Simulation summary

According to PBEsol, chalcopyrite lithium selenogallate has a mean clamped-ion dielectric constant of 5.999, a directionally averaged long-wavelength refractive index of 2.449 and a refractive index difference n_e − n_o of 0.097.